Calculated properties

Q: What does MVS give for the (100) surface of RhAgTe4 [P2/m] (5.1 Å film)?
A: The E_vac − EF is 5.09 eV.

Task: estimate the r²SCAN+rVV10 result for the (001) surface of NiTi [P21/m] (9.3 Å film).
Answer: E_vac − EF 4.08 eV

Task: estimate the PBEsol result for the (0001) facet of CdSb2 [#164] (t_film = 16.4 Å).
Answer: E_vac − EF 4.95 eV

Q: What does r²SCAN give for a (100) film of Nb2Se (about 14 Å thick)?
A: The E_vac − EF is 3.95 eV.

Task: estimate the r²SCAN result for the (110) facet of PdBi2 [#225] (t_film = 7.2 Å).
Answer: E_vac − EF 4.24 eV

Task: estimate the BEEF-vdW result for the (110) surface of Fe3PtPd2 [Pmmm] (8.7 Å film).
Answer: E_vac − EF 5.02 eV

Q: What does r²SCAN give for the (110) facet of Ni2CoFe2Mn [#123] (t_film = 5.2 Å)?
A: The E_vac − EF is 4.64 eV.

Task: estimate the HSE06 result for the (001) facet of PtPd3Ge2 [#15] (t_film = 7.6 Å) (remark: doubtful).
Answer: E_vac − EF 4.55 eV

Task: estimate the PBEsol result for the (100) facet of GaPt2Zr2 [#15] (t_film = 17.7 Å).
Answer: E_vac − EF 3.91 eV

Q: What does HSE06 give for the (010) facet of Cu7Pt5 [#12] (t_film = 12.1 Å)?
A: The E_vac − EF is 4.75 eV.

Task: estimate the r²SCAN result for a (110) film of MgSc2Ir (about 9 Å thick (on the ordered crystal's own axes)).
Answer: E_vac − EF 3.63 eV

Task: estimate the r²SCAN result for the (11-20) facet of MoNbTi2C4 [#166] (t_film = 7.7 Å).
Answer: E_vac − EF 3.83 eV

Task: estimate the r²SCAN result for the (110) facet of MoTa2N3 [#26] (t_film = 8.2 Å).
Answer: E_vac − EF 3.78 eV

Task: estimate the LDA result for the (100) facet of VTi2Si2Ge [#65] (t_film = 10.6 Å).
Answer: E_vac − EF 4.26 eV

Task: estimate the PBEsol result for the (110) facet of Ga3AuRh [#12] (t_film = 4.4 Å).
Answer: E_vac − EF 4.63 eV

Q: What does PBEsol give for the (11-20) surface of AuIn2Sn2Sb [R-3m] (10.7 Å film)?
A: The E_vac − EF is 4.19 eV.